First-principles data

Calculations on an O atom (bonded to 1 W at 1.77 Å and 1 In at 2.19 Å with an angle of 147°; bonded to the added W; 0.6 Å into the bixbyite In2O3 from the interface) at W on In's site with added H (charge +3; spin moment 1 μB; at the interface) in a stack of amorphous Al$_2$O$_3$ on cubic bixbyite In$_2$O$_3$(001) with r2SCAN ΔSCF on HSE06 geometries (remark: atoms' shifts narrowly missed their lab check; one small model of the interface; the mean of any spin-split line; includes a wider rearrangement of the stack) yield a core-level O 1s binding-energy shift (relative to the same atom without the defect) of 1.96 eV.